Simulation summary

formula & system & functional & remark & energy relative to 0.25 rutile TiO2 + 0.75 rutile SnO2 [meV per formula unit] \\
\hline
periodic stack of TiO$_{2}$ and SnO$_{2}$ (100) layers sharing one rutile lattice & 1 and 3 cation planes in turn, stress-free & HSE06 on r2SCAN+rVV10 geometries & not checked against measurements & 41.2 \\